Calculated properties

[PBEsol+SOC] Y2Co3RuGe4 [P-4m2] (remark: doubtful): mean density of states in a window of roughly ±0.2 eV centred on E_F = 0.540 states/eV per atom
[HSE12s] BaNbS3 (barium niobium sulfide) [Pm-3m, No. 221], under biaxial strain of +1% in the (001) plane: mean density of states in a window of roughly ±0.2 eV centred on E_F = 0.236 states/eV per atom, strain energy per atom = 2.842 meV/atom, mean biaxial stress (tension positive) = 1.949 GPa
[optB86b-vdW] Zr3Ga3Al2 intermetallic [Pmmm, No. 47], (100) in-plane biaxial strain of +1.5%, no out-of-plane cell relaxation: mean density of states in a window of roughly ±0.2 eV centred on E_F = 0.516 states/eV per atom
[OFR2] Ge2Ga2S5 [P-3m1, No. 164]: mean density of states in a window of roughly ±0.2 eV centred on E_F = 0.108 states/eV per atom
[DFT-PBEsol] Nb3MnFe2 [P4/mmm]: mean density of states in a window of roughly ±0.2 eV centred on E_F = 0.717 states/eV per atom, electron spin polarization in an energy window around E_F = 49.40 %, largest on-site spin moment = 1.133 μB
[TASK] W2VCo2Si4 [P3m1]: mean density of states in a window of roughly ±0.2 eV centred on E_F = 0.239 states/eV per atom
[DFT-PBEsol] ScNb4Fe5 intermetallic [P4/mmm, No. 123]: mean density of states in a window of roughly ±0.2 eV centred on E_F = 0.825 states/eV per atom, electron spin polarization in an energy window around E_F = 62.31 %, largest on-site spin moment = 1.175 μB
[DFT (r2SCAN)] Cu3Se2 (copper selenide) [R32, No. 155]: mean density of states in a window of roughly ±0.2 eV centred on E_F = 0.859 states/eV per atom, G_H = 20.09 GPa, E_Hill = 55.47 GPa, elastic stiffness coefficient c11 = 112.8 GPa, elastic stiffness coefficient c12 = 58.67 GPa, elastic stiffness coefficient c13 = 65.89 GPa
[DFT-PBEsol] Hf4N (hafnium nitride) [Cmce, No. 64], pressurized to 2.5 GPa: mean density of states in a window of roughly ±0.2 eV centred on E_F = 0.614 states/eV per atom
[optB88-vdW] In3Se2S [Immm, No. 71]: mean density of states in a window of roughly ±0.2 eV centred on E_F = 0.444 states/eV per atom
[BEEF-vdW] CaSn2Bi2 [R-3m]: mean density of states in a window of roughly ±0.2 eV centred on E_F = 0.089 states/eV per atom
[vdW-DF2] CoSn2 intermetallic [I4/mcm, No. 140]: mean density of states in a window of roughly ±0.2 eV centred on E_F = 0.712 states/eV per atom
[DFT-PBEsol] V6NiSi (vanadium nickel silicide) [Pm-3, No. 200]: mean density of states in a window of roughly ±0.2 eV centred on E_F = 1.701 states/eV per atom, electron spin polarization in an energy window around E_F = 5.62 %, largest on-site spin moment = 0.128 μB
[hybrid DFT (HSE06)] Ti2VSi2C5 [P3m1, No. 156], under biaxial strain of +1.5% in the (11-20) plane (remark: doubtful: the cells may be in different spin or electronic states, so their differences needn't come from the stated change): mean density of states in a window of roughly ±0.2 eV centred on E_F = 0.090 states/eV per atom, electron spin polarization in an energy window around E_F = 97.32 %, largest on-site spin moment = 0.899 μB, strain energy per atom = -2.868 meV/atom, mean biaxial stress (tension positive) = 4.197 GPa
[revTPSS] MnAg3 intermetallic [Pm-3m, No. 221], in the unit cell of MnPt3: mean density of states in a window of roughly ±0.2 eV centred on E_F = 0.602 states/eV per atom, ⟨v_F⟩ = 4.875 10⁵ m/s, electron spin polarization in an energy window around E_F = -51.29 %, largest on-site spin moment = 3.939 μB
[hybrid DFT (HSE06)] Sc4ZrN5 (scandium zirconium nitride) [I4/m, No. 87], under biaxial strain of -0.5% in the (100) plane: mean density of states in a window of roughly ±0.2 eV centred on E_F = 0.122 states/eV per atom, strain energy per atom = 0.939 meV/atom, mean biaxial stress (tension positive) = -2.664 GPa
[HSE06+D3(BJ)] HfZrTaTe6 (hafnium zirconium tantalum telluride) [P3m1, No. 156]: mean density of states in a window of roughly ±0.2 eV centred on E_F = 0.276 states/eV per atom
[OFR2] S [I4/mmm, No. 139]: mean density of states in a window of roughly ±0.2 eV centred on E_F = 0.335 states/eV per atom, ⟨v_F⟩ = 8.576 10⁵ m/s
[r2SCAN+SOC] alpha-CW2 [P-3m1, No. 164]: mean density of states in a window of roughly ±0.2 eV centred on E_F = 0.458 states/eV per atom
[DFT (r2SCAN)] CoPtCu6 intermetallic [P-6m2, No. 187], in the unit cell of CoPtNi6: mean density of states in a window of roughly ±0.2 eV centred on E_F = 0.514 states/eV per atom, electron spin polarization in an energy window around E_F = -38.77 %, G_H = 65.32 GPa, E_Hill = 179.8 GPa, elastic stiffness coefficient c11 = 345.8 GPa, elastic stiffness coefficient c12 = 234.4 GPa
[vdW-DF2] BaIr2Tl5 intermetallic [Immm, No. 71], pressurized to 1.5 GPa: mean density of states in a window of roughly ±0.2 eV centred on E_F = 0.478 states/eV per atom
[DFT (r2SCAN)] W2S3 [P21/m]: mean density of states in a window of roughly ±0.2 eV centred on E_F = 0.318 states/eV per atom
[DFT-PBEsol] NiNb [Pm-3m]: mean density of states in a window of roughly ±0.2 eV centred on E_F = 1.425 states/eV per atom, ⟨v_F⟩ = 3.441 10⁵ m/s
[hybrid DFT (HSE06)] Au4B [R-3m]: mean density of states in a window of roughly ±0.2 eV centred on E_F = 0.263 states/eV per atom
[vdW-DF2] BaPtCdGa2 intermetallic [I-4m2, No. 119] (remark: doubtful: it relaxed to a cell whose proportions differ from the given one's by over 8%): mean density of states in a window of roughly ±0.2 eV centred on E_F = 0.506 states/eV per atom
[DFT-PBEsol] Ti3CoIr2Si3 (titanium cobalt iridium silicide) [P3m1, No. 156], in the unit cell of Ti3CoNi2Si3: mean density of states in a window of roughly ±0.2 eV centred on E_F = 0.788 states/eV per atom
[AM05] Ni2AuIn4 intermetallic [R-3m, No. 166]: mean density of states in a window of roughly ±0.2 eV centred on E_F = 0.481 states/eV per atom
[rVV10] Bi2O2Te [I4/mmm, No. 139], under biaxial strain of +2.4% in the (100) plane: mean density of states in a window of roughly ±0.2 eV centred on E_F = 0.071 states/eV per atom
[WC] Zr2Cu2GeSiSb2 [P-4m2]: mean density of states in a window of roughly ±0.2 eV centred on E_F = 0.223 states/eV per atom
[rev-vdW-DF2] HCl [Pm-3m], at 1.5 GPa: mean density of states in a window of roughly ±0.2 eV centred on E_F = 0.885 states/eV per atom, ⟨v_F⟩ = 4.176 10⁵ m/s, ΔH relative to Pnma = 1647 meV/atom
[DFT (LDA)] Mg2Ni2Al [Immm], +2.25% shear strain between [001] and [100]: mean density of states in a window of roughly ±0.2 eV centred on E_F = 0.436 states/eV per atom
[DFT-PBEsol] Mg4ZrAg5 intermetallic [P4/mmm, No. 123], under biaxial strain of -1% in the (110) plane: mean density of states in a window of roughly ±0.2 eV centred on E_F = 0.469 states/eV per atom, strain energy per atom = 1.928 meV/atom, mean biaxial stress (tension positive) = -1.582 GPa